Simulation summary

InGaZnO4 (amorphous, quench rate = 3 K/ps), Zn atom (bonded to 4 O; 2.41 Å from the defect) at interstitial H (charge +1; as a hydroxyl; nearest metals Zn at 2.4 Å, In at 2.6 Å, In at 2.7 Å, Zn at 2.9 Å and Zn at 3.0 Å) by LAK on r²SCAN geometries (remark: such values missed their lab check; a learned potential made the glass) -> QCC C_Q for Zn-67 14.9 MHz